Computed values

formula & symmetry & case & method & integrated spin magnetization in the atom's Voronoi volume [electrons] \\
\hline
diamond cubic Si & Fd-3m & Sb on Si's site next to interstitial Si, charge 0, spin 1/2, about Cs symmetry, nucleus: Si with 4 Si at 2.30 to 2.36 Å, 3.69 Å from the atom with the most spin, mean of 2 alike & DD-PBE0 on HSE06 geometries & 0.020 \\